First-principles data

* otherwise clean (001) surface of GaAs in the β2(2×4) structure, reaction Ga(C2H5)2* → GaC2H5* + H* + C2H4(g) (β-hydride elimination; the group's β H atom goes to a surface As atom that is two bonds from its site) at a threefold atom at the trench's edge and the dimer atom that it bears (Ga-H and As-Ga(C2H5)2), in-plane supercell area 2.55 nm²: r2SCAN+rVV10 (remark: the initial surface has a lower form) zero-point vibrational contribution to the energy of reaction to the separated products -0.19 eV